Relaxed structures from a DFT study of interstitial Ca at the 90° Shockley partial in Si (Fd-3m)

They can include metastable forms and reference structures, such as a clean host or a free molecule. Learned potentials proposed many of the starting structures, and made any amorphous part.

The defect in the dipole's cell (CaSi576), relaxed in r2SCAN:
577
Lattice="18.8602 -18.9094 0.0129 21.0645 18.9094 -0.0214 0 0 15.3992" pbc="T T T"
Si 19.656 -16.152 0.022
Si 21.841 -15.349 0.021
Si 15.076 -13.004 0.019
Si 21.745 -12.993 0.016
Si 17.297 -12.208 0.02
Si 23.929 -12.164 0.014
Si 10.551 -9.871 0.017
Si 17.263 -9.843 0.015
Si 23.902 -9.823 0.01
Si 19.488 -9.058 0.013
Si 19.515 -6.698 0.012
Si 26.128 -6.703 0.001
Si 8.262 -5.884 0.01
Si 15.069 -5.901 0.007
Si 21.741 -5.909 0.009
Si 28.342 -5.936 0.023
Si 21.837 -3.551 0.008
Si 28.386 -3.591 0.03
Si 34.812 -3.634 0.005
Si 8.189 -3.511 0
Si 15.165 -3.534 0.005
Si 3.691 -2.76 0.024
Si 17.437 -2.76 0.005
Si 24.066 -2.759 -0.002
Si 17.727 -0.409 0.01
Si 1.12 0.398 0.037
Si 20.251 2.745 0.003
Si 34.023 2.698 0.029
Si 7.345 2.789 0.004
Si 13.744 2.894 0.019
Si 29.324 3.429 0.036
Si 22.499 3.543 -0.001
Si 36.234 3.54 0.013
Si 15.952 3.606 0.01
Si 29.358 5.827 0.007
Si 16.016 5.941 0.014
Si 22.614 5.901 0
Si 31.61 6.636 0.002
Si 18.228 6.705 0.007
Si 24.857 6.679 -0.002
Si 18.253 9.05 0.013
Si 24.892 9.046 -0.001
Si 11.647 9.061 -0.007
Si 13.853 9.822 0.029
Si 20.46 9.844 0.001
Si 27.125 9.839 0.002
Si 20.431 12.198 0.002
Si 27.103 12.21 -0.003
Si 16.025 12.94 0.001
Si 22.639 12.989 -0.002
Si 22.549 15.348 -0.001
Si 18.112 16.129 0.001
Si 3.375 -0.399 0.085
Si 7.635 0.426 0.072
Si 13.832 12.154 0.063
Si 30.6 -2.851 0.161
Si 13.345 0.613 0.265
Si 31.141 -0.607 0.671
Si 11.134 0.617 1.258
Si 33.337 -0.589 1.741
Si 11.72 -3.425 1.807
Si 27.525 -0.444 1.801
Si 10.58 2.868 1.763
Si 16.341 -16.152 1.946
Si 18.537 -15.349 1.945
Si 18.43 -12.993 1.941
Si 25.029 -12.962 1.925
Si 13.901 -12.263 1.942
Si 20.636 -12.202 1.939
Si 13.895 -9.87 1.931
Si 20.599 -9.847 1.935
Si 27.19 -9.822 1.909
Si 16.134 -9.068 1.941
Si 29.407 -9.098 1.928
Si 9.434 -9.039 1.94
Si 22.806 -9.049 1.936
Si 29.403 -6.779 1.933
Si 16.165 -6.692 1.943
Si 22.829 -6.7 1.932
Si 9.438 -6.636 1.93
Si 18.411 -5.913 1.939
Si 25.042 -5.919 1.924
Si 11.689 -5.824 1.87
Si 25.124 -3.57 1.921
Si 18.51 -3.549 1.942
Si 33.751 -2.887 1.947
Si 20.759 -2.758 1.931
Si 27.334 -2.797 1.945
Si 14.056 -2.703 1.909
Si 21.017 -0.404 1.912
Si 23.276 0.391 1.858
Si 37.75 0.4 1.911
Si 23.605 2.739 1.912
Si 4.084 2.758 1.938
Si 16.964 2.754 1.938
Si 32.731 3.365 1.941
Si 19.19 3.543 1.933
Si 25.897 3.496 1.898
Si 6.233 3.606 1.908
Si 12.713 3.731 1.924
Si 32.726 5.785 1.92
Si 19.298 5.897 1.931
Si 25.983 5.874 1.912
Si 12.737 6.038 1.934
Si 14.951 6.743 1.939
Si 21.521 6.694 1.927
Si 28.239 6.661 1.927
Si 8.346 6.766 1.865
Si 28.263 9.049 1.922
Si 21.558 9.054 1.929
Si 17.156 9.847 1.935
Si 23.783 9.843 1.926
Si 17.122 12.189 1.937
Si 23.761 12.208 1.927
Si 19.317 12.982 1.926
Si 25.983 13.007 1.927
Si 19.223 15.33 1.921
Si 21.407 16.139 1.919
Si 21.112 18.5 1.922
Si 31.597 -6.018 2.024
Si 4.841 -3.536 1.953
Si 7.064 -2.708 1.959
Si 14.526 -0.375 2.009
Si 4.496 0.413 2.007
Si 16.741 0.4 1.96
Si 30.378 2.63 2.015
Si 14.955 9.071 1.953
Si 31.581 -3.697 2.085
Si 6.805 -0.341 2.111
Si 29.687 0.34 2.198
Si 11.234 -0.343 3.464
Si 34.335 0.311 3.74
Si 26.474 0.386 3.712
Si 9.472 3.685 3.699
Si 26.091 -9.072 3.84
Si 12.781 -9.03 3.846
Si 26.092 -6.745 3.849
Si 12.794 -6.632 3.825
Si 24.07 -2.765 3.845
Si 10.661 -2.651 3.756
Si 24.266 -0.407 3.809
Si 36.636 -0.427 3.782
Si 33.981 2.667 3.837
Si 13.685 2.782 3.829
Si 22.515 3.539 3.841
Si 36.212 3.516 3.833
Si 22.627 5.902 3.847
Si 9.454 6.01 3.767
Si 31.618 6.641 3.848
Si 24.874 6.682 3.839
Si 24.912 9.058 3.846
Si 27.149 12.252 3.848
Si 22.625 12.983 3.849
Si 22.527 15.34 3.846
Si 18.129 16.136 3.846
Si 19.655 -16.15 3.873
Si 21.839 -15.345 3.873
Si 15.074 -13.024 3.858
Si 21.739 -12.995 3.865
Si 17.293 -12.22 3.862
Si 23.931 -12.197 3.86
Si 10.553 -9.868 3.86
Si 17.266 -9.854 3.86
Si 23.892 -9.855 3.857
Si 19.49 -9.065 3.859
Si 19.52 -6.705 3.858
Si 28.307 -6.041 3.851
Si 15.055 -5.872 3.865
Si 21.744 -5.911 3.856
Si 8.326 -5.806 3.865
Si 28.33 -3.732 3.852
Si 21.843 -3.555 3.852
Si 34.828 -3.606 3.892
Si 15.124 -3.495 3.871
Si 8.314 -3.391 3.857
Si 3.662 -2.768 3.868
Si 17.415 -2.746 3.868
Si 3.346 -0.407 3.874
Si 17.709 -0.396 3.923
Si 1.116 0.401 3.852
Si 13.429 0.425 3.902
Si 19.975 0.394 3.872
Si 20.265 2.744 3.855
Si 26.976 2.714 3.856
Si 7.3 2.892 3.86
Si 29.29 3.507 3.9
Si 15.9 3.554 3.858
Si 15.993 5.906 3.862
Si 29.345 5.877 3.872
Si 18.209 6.687 3.854
Si 11.646 6.777 3.855
Si 18.24 9.036 3.854
Si 11.642 9.097 3.862
Si 13.858 9.828 3.886
Si 20.448 9.836 3.854
Si 27.151 9.86 3.851
Si 13.842 12.154 3.923
Si 20.418 12.191 3.853
Si 16.026 12.961 3.87
Si 30.468 -2.872 4.009
Si 7.712 0.602 4.127
Si 29.855 -0.617 4.344
Si 31.565 0.772 4.944
Si 9.913 0.608 5.128
Si 27.563 -0.672 5.461
Si 10.449 2.852 5.631
Si 11.71 -3.438 5.741
Si 37.728 0.392 5.712
Si 30.681 2.815 5.712
Si 8.361 6.751 5.717
Si 16.306 -16.162 5.785
Si 18.513 -15.363 5.797
Si 18.417 -13.005 5.792
Si 25.028 -12.945 5.798
Si 13.965 -12.191 5.781
Si 20.625 -12.214 5.791
Si 20.587 -9.859 5.788
Si 13.927 -9.822 5.769
Si 27.199 -9.825 5.762
Si 9.434 -9.051 5.789
Si 22.795 -9.069 5.782
Si 29.403 -9.058 5.796
Si 16.159 -9.045 5.782
Si 16.183 -6.68 5.779
Si 22.81 -6.725 5.783
Si 29.402 -6.734 5.802
Si 9.436 -6.649 5.787
Si 25.021 -5.961 5.778
Si 18.426 -5.908 5.782
Si 11.683 -5.835 5.765
Si 4.823 -3.553 5.783
Si 18.527 -3.55 5.78
Si 25.075 -3.63 5.776
Si 27.291 -2.948 5.778
Si 20.776 -2.758 5.778
Si 33.703 -2.793 5.791
Si 7.032 -2.711 5.773
Si 14.015 -2.698 5.82
Si 21.045 -0.407 5.787
Si 33.417 -0.434 5.756
Si 4.327 0.406 5.826
Si 16.579 0.406 5.846
Si 23.279 0.403 5.758
Si 16.95 2.748 5.786
Si 4.086 2.771 5.786
Si 23.589 2.75 5.778
Si 19.185 3.538 5.776
Si 25.863 3.522 5.765
Si 6.241 3.629 5.803
Si 12.66 3.586 5.756
Si 32.92 3.556 5.783
Si 12.705 5.931 5.764
Si 19.294 5.897 5.778
Si 25.971 5.891 5.775
Si 32.812 5.916 5.776
Si 14.917 6.699 5.786
Si 21.522 6.687 5.773
Si 28.225 6.668 5.792
Si 14.938 9.039 5.804
Si 21.557 9.047 5.775
Si 28.259 9.053 5.786
Si 17.147 9.816 5.78
Si 23.783 9.832 5.772
Si 17.126 12.156 5.778
Si 23.754 12.197 5.771
Si 19.312 12.983 5.778
Si 25.975 12.992 5.771
Si 19.227 15.339 5.775
Si 21.413 16.145 5.773
Si 21.125 18.51 5.756
Si 31.597 -5.968 5.852
Si 31.565 -3.636 5.919
Si 6.534 -0.376 5.885
Si 14.259 -0.336 5.948
Ca 29.491 0.599 7.168
Si 9.817 -0.375 7.311
Si 10.41 -2.683 7.598
Si 26.64 0.295 7.553
Si 9.468 3.677 7.589
Si 9.445 6 7.643
Si 19.65 -16.151 7.722
Si 21.837 -15.349 7.723
Si 15.076 -13.005 7.715
Si 21.745 -12.992 7.716
Si 17.296 -12.21 7.719
Si 23.929 -12.161 7.714
Si 10.552 -9.863 7.719
Si 17.263 -9.844 7.714
Si 23.905 -9.819 7.71
Si 12.791 -9.056 7.698
Si 19.488 -9.06 7.713
Si 26.114 -9.033 7.688
Si 12.815 -6.67 7.676
Si 19.514 -6.7 7.713
Si 26.139 -6.692 7.703
Si 8.262 -5.886 7.711
Si 15.071 -5.9 7.706
Si 21.741 -5.916 7.71
Si 28.355 -5.918 7.725
Si 21.834 -3.559 7.71
Si 28.422 -3.567 7.748
Si 34.816 -3.638 7.69
Si 8.188 -3.512 7.7
Si 15.165 -3.534 7.705
Si 3.687 -2.759 7.723
Si 17.437 -2.76 7.705
Si 24.071 -2.788 7.704
Si 17.729 -0.41 7.712
Si 24.356 -0.443 7.653
Si 36.721 -0.407 7.653
Si 1.102 0.397 7.739
Si 19.965 0.396 7.693
Si 34.497 0.363 7.662
Si 20.253 2.745 7.705
Si 27.004 2.682 7.656
Si 34.012 2.696 7.732
Si 7.345 2.79 7.703
Si 13.743 2.894 7.717
Si 22.502 3.542 7.704
Si 29.354 3.466 7.733
Si 36.227 3.537 7.706
Si 15.951 3.607 7.707
Si 16.015 5.942 7.71
Si 22.616 5.9 7.702
Si 29.373 5.857 7.709
Si 31.63 6.646 7.704
Si 11.649 6.744 7.684
Si 18.226 6.71 7.703
Si 24.861 6.674 7.702
Si 24.894 9.043 7.702
Si 11.646 9.067 7.692
Si 18.25 9.056 7.707
Si 13.849 9.836 7.726
Si 20.458 9.847 7.701
Si 27.129 9.828 7.713
Si 20.427 12.202 7.702
Si 27.105 12.204 7.702
Si 16.024 12.939 7.693
Si 22.635 12.993 7.698
Si 22.544 15.352 7.698
Si 18.11 16.137 7.692
Si 3.363 -0.399 7.787
Si 7.634 0.427 7.773
Si 13.825 12.171 7.761
Si 30.629 -2.769 7.891
Si 13.344 0.613 7.963
Si 31.385 -0.604 8.633
Si 11.133 0.617 8.957
Si 11.719 -3.428 9.507
Si 33.509 -0.639 9.528
Si 10.58 2.869 9.461
Si 16.331 -16.151 9.644
Si 18.531 -15.35 9.647
Si 18.428 -12.993 9.641
Si 25.03 -12.96 9.625
Si 13.904 -12.263 9.64
Si 20.635 -12.202 9.639
Si 13.895 -9.87 9.632
Si 20.6 -9.847 9.635
Si 27.193 -9.818 9.609
Si 16.134 -9.069 9.641
Si 29.41 -9.09 9.628
Si 9.434 -9.043 9.645
Si 22.808 -9.047 9.636
Si 29.413 -6.769 9.637
Si 16.164 -6.692 9.643
Si 22.834 -6.698 9.634
Si 9.436 -6.639 9.632
Si 18.41 -5.914 9.639
Si 25.051 -5.918 9.628
Si 11.688 -5.827 9.57
Si 25.136 -3.568 9.633
Si 18.509 -3.55 9.641
Si 20.759 -2.76 9.633
Si 14.054 -2.704 9.608
Si 27.643 -0.451 9.591
Si 21.016 -0.406 9.618
Si 23.279 0.389 9.583
Si 37.714 0.397 9.612
Si 23.61 2.736 9.616
Si 4.083 2.759 9.637
Si 16.962 2.755 9.636
Si 32.741 3.371 9.644
Si 19.187 3.546 9.631
Si 25.911 3.478 9.62
Si 6.233 3.607 9.607
Si 12.713 3.731 9.622
Si 32.728 5.789 9.63
Si 19.296 5.901 9.628
Si 25.99 5.86 9.612
Si 12.737 6.039 9.631
Si 14.95 6.744 9.635
Si 21.52 6.696 9.626
Si 8.347 6.769 9.564
Si 28.269 9.028 9.634
Si 14.954 9.072 9.646
Si 21.557 9.056 9.627
Si 17.156 9.847 9.632
Si 23.782 9.844 9.624
Si 17.121 12.188 9.633
Si 23.759 12.209 9.625
Si 19.313 12.989 9.626
Si 25.982 13.008 9.627
Si 19.216 15.339 9.619
Si 21.402 16.142 9.619
Si 21.088 18.501 9.626
Si 31.605 -5.998 9.732
Si 4.839 -3.536 9.651
Si 33.794 -2.947 9.669
Si 27.354 -2.801 9.663
Si 7.062 -2.708 9.659
Si 14.523 -0.375 9.707
Si 4.491 0.413 9.706
Si 16.737 0.401 9.658
Si 30.401 2.608 9.74
Si 28.252 6.625 9.656
Si 31.588 -3.666 9.805
Si 6.801 -0.341 9.81
Si 29.896 0.271 10.158
Si 11.234 -0.344 11.162
Si 9.473 3.684 11.397
Si 26.092 -9.073 11.541
Si 12.778 -9.038 11.548
Si 12.792 -6.638 11.526
Si 24.069 -2.766 11.55
Si 10.66 -2.651 11.455
Si 24.293 -0.412 11.518
Si 36.631 -0.417 11.524
Si 34.35 0.347 11.492
Si 26.518 0.366 11.468
Si 34.004 2.704 11.549
Si 13.684 2.782 11.528
Si 22.513 3.54 11.541
Si 36.226 3.531 11.543
Si 22.626 5.902 11.543
Si 9.454 6.008 11.466
Si 24.875 6.679 11.536
Si 24.912 9.056 11.541
Si 27.149 12.25 11.545
Si 22.623 12.984 11.547
Si 22.524 15.341 11.545
Si 19.654 -16.15 11.572
Si 21.839 -15.346 11.573
Si 15.073 -13.014 11.562
Si 21.739 -12.996 11.564
Si 17.296 -12.217 11.564
Si 23.931 -12.197 11.559
Si 10.549 -9.876 11.565
Si 17.266 -9.853 11.561
Si 23.893 -9.855 11.557
Si 19.49 -9.065 11.559
Si 19.52 -6.705 11.557
Si 26.095 -6.746 11.553
Si 28.31 -6.041 11.556
Si 15.052 -5.875 11.565
Si 21.744 -5.911 11.556
Si 8.325 -5.806 11.565
Si 28.331 -3.734 11.575
Si 21.842 -3.556 11.552
Si 34.848 -3.645 11.615
Si 15.122 -3.498 11.57
Si 8.314 -3.392 11.556
Si 3.659 -2.766 11.566
Si 17.412 -2.747 11.566
Si 3.341 -0.406 11.571
Si 17.701 -0.396 11.62
Si 1.107 0.4 11.551
Si 13.428 0.425 11.6
Si 19.965 0.396 11.569
Si 20.262 2.746 11.552
Si 26.988 2.693 11.579
Si 7.301 2.892 11.558
Si 15.899 3.555 11.556
Si 29.36 5.814 11.608
Si 15.992 5.907 11.559
Si 31.612 6.628 11.558
Si 18.208 6.688 11.552
Si 11.646 6.775 11.553
Si 18.239 9.037 11.553
Si 11.643 9.094 11.56
Si 13.861 9.816 11.584
Si 20.446 9.837 11.552
Si 27.151 9.858 11.551
Si 13.849 12.137 11.618
Si 20.416 12.193 11.551
Si 16.035 12.932 11.584
Si 18.128 16.138 11.556
Si 30.461 -2.861 11.742
Si 29.323 3.415 11.671
Si 7.714 0.602 11.824
Si 29.849 -0.637 12.348
Si 9.914 0.608 12.826
Si 27.633 -0.628 13.255
Si 10.449 2.852 13.33
Si 11.71 -3.438 13.44
Si 23.268 0.403 13.449
Si 37.736 0.395 13.439
Si 8.361 6.747 13.416
Si 16.312 -16.159 13.496
Si 18.519 -15.36 13.497
Si 18.419 -13.002 13.493
Si 25.028 -12.947 13.498
Si 13.946 -12.212 13.487
Si 20.627 -12.213 13.491
Si 20.588 -9.858 13.488
Si 13.917 -9.837 13.472
Si 27.198 -9.831 13.462
Si 9.431 -9.052 13.49
Si 16.152 -9.053 13.483
Si 22.795 -9.067 13.481
Si 29.403 -9.067 13.496
Si 9.435 -6.65 13.486
Si 16.179 -6.687 13.479
Si 22.811 -6.723 13.483
Si 29.401 -6.746 13.504
Si 25.02 -5.956 13.477
Si 31.606 -6.006 13.549
Si 18.422 -5.911 13.481
Si 11.682 -5.836 13.464
Si 4.823 -3.551 13.48
Si 18.524 -3.553 13.478
Si 25.072 -3.623 13.482
Si 27.277 -2.915 13.475
Si 20.771 -2.757 13.476
Si 33.711 -2.808 13.499
Si 7.032 -2.71 13.471
Si 14.015 -2.698 13.519
Si 21.038 -0.406 13.476
Si 33.428 -0.445 13.465
Si 4.33 0.406 13.52
Si 16.576 0.407 13.546
Si 16.948 2.749 13.484
Si 23.587 2.75 13.473
Si 4.088 2.77 13.484
Si 19.183 3.538 13.474
Si 25.86 3.528 13.471
Si 32.866 3.504 13.499
Si 6.243 3.628 13.502
Si 12.661 3.585 13.455
Si 12.706 5.929 13.463
Si 19.293 5.897 13.476
Si 25.97 5.893 13.471
Si 32.788 5.876 13.48
Si 14.918 6.694 13.487
Si 21.521 6.687 13.469
Si 28.228 6.663 13.498
Si 14.941 9.032 13.503
Si 21.556 9.047 13.472
Si 28.259 9.049 13.481
Si 17.151 9.806 13.486
Si 23.782 9.831 13.468
Si 17.132 12.144 13.492
Si 23.754 12.197 13.467
Si 19.314 12.981 13.48
Si 25.974 12.995 13.466
Si 19.23 15.338 13.481
Si 21.417 16.142 13.477
Si 21.132 18.507 13.464
Si 31.58 -3.684 13.605
Si 6.536 -0.376 13.581
Si 14.257 -0.336 13.648
Si 30.639 2.679 13.586
Si 31.243 0.375 13.901
Si 9.818 -0.374 15.01
Si 26.666 0.343 15.206
Si 10.411 -2.682 15.297
Si 24.381 -0.411 15.325
Si 9.468 3.675 15.289
Si 9.445 5.997 15.343
Si 12.787 -9.058 15.399
Si 26.109 -9.041 15.387
Si 12.814 -6.672 15.376
Si 36.732 -0.416 15.381
Si 19.963 0.395 15.387
Si 34.513 0.358 15.358
Si 27.007 2.693 15.353
Si 11.649 6.74 15.384
